## low-density amorphous InGaZnO4 (4.75 g/cm³), Zn atom (bonded to 4 O; 2.57 Å from the defect) at interstitial H (charge +1; as a hydroxyl; nearest metals Zn at 2.5 Å, In at 2.6 Å, Zn at 2.6 Å, In at 2.8 Å and In at 3.0 Å)
DFT (r2SCAN) results
remark: not checked against measurements; a learned potential made the glass; without the cell's charged background, about 0.2 eV higher per unit of positive charge; with the core hole its sign may differ
initial-state ΔBE(Zn 1s) vs. the Zn mean in the defect-free film: 0.53 eV
change in the atom's initial-state Zn 1s binding energy on introducing the defect: 0.36 eV